Computed values

oxygen vacancy (V_O) close to the interface between amorphous HfO2 and amorphous InGaZn4O7, site in the amorphous InGaZn4O7 film, 6.7 Å off interface 1, bonds to 2 gallium and 1 zinc
functional: HISS
remark: one site in one model; one charge is only metastable; the glass itself may hold the carrier; not converged with the cell's size; a lower structure may be missing; the same calculation in HSE06 missed its lab check
transition level above valence band of amorphous InGaZn4O7 (+2/0): 3.54 eV

near-interfacial H_i defect in an a-Al2O3/a-InGaZn4O7 stack, within amorphous Al2O3, 3.9 Å off interface 1, attached to 1 O in charge state q = +1, to 2 Al in charge state q = -1
functional: HSE06
remark: one site in one model; one charge is only metastable; this method missed its lab check
transition level above valence band of amorphous InGaZn4O7 (+1/0): 5.54 eV
transition level below conduction band of amorphous InGaZn4O7 (+1/0): -3.07 eV
transition level above valence band of amorphous Al2O3 (+1/0): 5.62 eV
transition level below conduction band of amorphous Al2O3 (+1/0): -0.18 eV
transition level above valence band of amorphous InGaZn4O7 (+1/-1): 3.66 eV
transition level below conduction band of amorphous InGaZn4O7 (+1/-1): -1.19 eV